1. fifth intermediate in the aqueous cleavage of the Si-N bond of Si(NH2)3-NH2 (a cluster model of silicon nitride) by water (helped by H2PO4⁻), 3 further explicit waters, etchant at 1 mol/L, associative path; at this point: adduct: B3LYP-D4/C-PCM length of the Si–N bond to the leaving group 1.844 angstrom
2. V_O in an Mo(110)/m-HfO₂(010)/Mo(110) stack, 3-fold Hf-coordinated site in m-HfO₂, 9.6 Å from the electrode's outermost plane at interface 2, 9.4×10¹³ cm⁻²: HSE06 (remark: one site in one model) charge state adopted at the electrode's Fermi energy 0.00 e, ΔN_Bader of the electrode due to the defect (positive for electrons gained) 0.00, minimum Hf–Hf separation across the vacancy 3.29 angstrom
3. isolated system of one neutral silicon atom and one neutral copper atom, classical trajectories on the repulsive branch of the lowest potential curve found, at the stated c.m. energy: scalar-relativistic r²SCAN (remark: not checked against measurements) cross section for momentum transfer at an energy of 100 eV 2.84 Å², cross section for momentum transfer at an energy of 300 eV 1.74 Å², cross section for momentum transfer at an energy of 1000 eV 0.878 Å², cross section for momentum transfer at an energy of 3000 eV 0.408 Å²
4. zb-Al₀.₆₇Sc₀.₃₃N supercell with Mg substituted at 12.5% of the cation positions and 4.17% of the N positions emptied to compensate, zero external stress, random alloy modelled by one Al₂₆Sc₁₆Mg₆N₄₆ SQS: r²SCAN+rVV10 volume/cation 24.25 Å3
5. missing O atom near the interface of amorphous ZrO₂ with amorphous Al₂O₃, layer: amorphous Al₂O₃, distance from interface 1: 0.9 Å, bonded atoms: 2 Al + 1 Zr: r2SCAN (remark: one site in one model; shallow levels aren't counted; includes a wider rearrangement of the stack; a lower structure may be missing) thermodynamically stable charge state with EF at the valence band maximum of amorphous ZrO₂ 2 e, equilibrium charge state at EF = EC in a-ZrO₂ 0.00 e
6. the aqueous cleavage of the Si-H bond of Si(GeH3)(OH)2-H (a cluster model of SiGe) by F⁻, 3 further explicit waters, etchant at 1 mol/L, associative path: r²SCAN-D4/SMD//B3LYP-D4 (remark: this method missed its lab check) G_rel of the reactant complex (RC) at 25 °C, with the infinitely separated reactants set to zero 6.4 kJ/mol, ΔG‡(TS1) vs. separated reactants (Si–F formation, 25 °C) 29.6 kJ/mol, relative free energy ΔG of the adduct IM1 at 25 °C (separated reactants taken as zero) 19.9 kJ/mol, Gibbs free energy change ΔG on going from the separated reactants to the second TS (Si–H scission) at 25 °C 52.9 kJ/mol, Gibbs energy of the 2nd intermediate with respect to the infinitely separated reactants at 25 °C (bond ruptured, new group attached to the centre) 37.1 kJ/mol, Gibbs free energy change at 25 °C from the isolated reactants to the third transition state (transfer of hydrogen) 54.6 kJ/mol
7. otherwise H-covered 4H-SiC(0001), reaction C3H8(g) → CH(CH3)2* + H* (dissociative adsorption) at two neighbouring top atoms (bare Si and bare Si), 0.98 nm² cell: RPBE//r²SCAN+rVV10 (remark: not checked against measurements; its electronic state is in doubt) reactant adsorption energy (negative if bound) 0.13 eV, energy of reaction, from isolated reactants to product -1.33 eV
8. aqueous oxidation of the Si-Ge bond of SiH-Ge at a corner of a ten-atom cage cut from silicon and capped with H, as on a (111) face, with Si elsewhere (a cluster model of SiGe) by H2O2, extra explicit H2O: 3, etchant: 1 mol/L, reaction type: multistep oxidation: ωB97M-V/C-PCM//B3LYP-D4 (remark: this method missed its lab check; in ωB97M-V/SMD it lies below a neighboring minimum, so is no barrier from that side) relative Gibbs free energy of TS1 (Si-O bond forming and 2 H transfers, 25 °C, separated reactants set to zero) 106.8 kJ/mol
9. wurtzite AlN with Zn on 25% of the cation sites and Ti on 25% of the cation sites, stress-free, one quasi-random Al24Zn12Ti12N48 cell, uniform polarization reversal through the layered hexagonal structure: r²SCAN+rVV10 (remark: not checked against measurements) energy barrier for polarization reversal 114.5 meV per formula unit, energy difference between the reversed and initial states at fixed dopant positions 6.9 meV per formula unit, Ps along c (ΔP/2) 124.8 μC cm⁻²
10. gaseous ZnClBr, name: bromochlorozinc: binary-encounter-Bethe (BEB) theory on Hartree-Fock orbitals with an ωB97M-V threshold (remark: not checked against measurements) ⟨σ_ion v⟩ for Maxwellian electrons at kT_e = 2 eV 2.2e-16 m³/s, ⟨σ_ion v⟩ for Maxwellian electrons at kT_e = 3 eV 2e-15 m³/s, ⟨σ_ion v⟩ for Maxwellian electrons at kT_e = 5 eV 1.4e-14 m³/s, ⟨σ_ion v⟩ for Maxwellian electrons at kT_e = 10 eV 7.1e-14 m³/s
11. (CH₃)₃CN-precovered Mo(110) (1.7 (CH₃)₃CN per nm²) with adsorbed H₂, 1.75 nm² of surface per periodic cell: rev-vdW-DF2 (remark: this method missed its lab check on clean surfaces) adsorption energy E_ads (negative = bound) -0.39 eV
12. HCl adsorbed on Ni/Si-terminated NiSi(111): r²SCAN+rVV10//rev-vdW-DF2 (remark: the same calculation in rev-vdW-DF2 missed its lab check) adsorption energy E_ads (negative = bound) -0.29 eV
13. Ru at the coherent twin boundary of a Σ3 (111)[1-10] symmetric tilt bicrystal of fcc Cu, occupying Cu lattice sites, 6.02 solutes per nm²: LAK + Landauer transport (remark: the same calculation in r2SCAN missed its lab check on pure metals' clean boundaries; the solute hardly binds there; the solute's site lies off the boundary plane; may not be converged) change in specific resistance relative to the clean grain boundary 0.679 fΩ m², resistance-area product 0.705 fΩ m², mean electron reflection probability 44.0 %, ballistic Landauer conductance per unit area 0.6244 ×10¹⁵ S/m²
14. amorphous ternary oxide containing indium and gallium in a mole ratio of 1 to 5, Ga atom (bonded to 4 O and 1 H; to 5 O without the defect; 1.75 Å from the defect) at an O vacancy holding one H (charge +1; as H on metal; the missing O was bonded to 3 Ga; nearest metals Ga at 1.8 Å, Ga at 1.8 Å, Ga at 2.2 Å, Ga at 3.5 Å and Ga at 3.9 Å): r2SCAN (remark: such values missed their lab check; a learned potential made the glass) ⁷¹Ga quadrupolar coupling constant C_Q -23.3 MHz, asymmetry parameter of the nuclear quadrupole interaction 0.16
15. the aqueous cleavage of the Ta-O bond of TaO(OH)2-OTaO(OH)2 (a cluster model of Ta2O5) by OH⁻, 3 further explicit waters, etchant at 1 mol/L, hydrolysis: LC-ωPBE-D3(BJ)/SMD//B3LYP-D4 (remark: this method missed its lab check; the change with temperature is unreliable; the metal has fewer neighbors than in many solids, so may react far more easily than its film; the metal may hold too few waters; ωB97M-V's barriers on metals are below measured ones; forms with a further bridge, which can be much lower, were left out) per-bond log10 TST rate (rate in s⁻¹) for 1 M etchant at T = 80 °C 1.0
16. AlCl₂F adsorbed on the Al/Co-terminated CoAl(110) surface: rev-vdW-DF2 (remark: some starts fell apart, so it may be short-lived) ΔZPE_ads 0.01 eV, sum of net atomic Bader charges over the adsorbate -0.26 e, adsorption-induced work function shift Δφ for a surface area of 0.91 nm² per adsorbate 0.74 eV, highest-frequency harmonic mode of the adsorbate 553 cm-1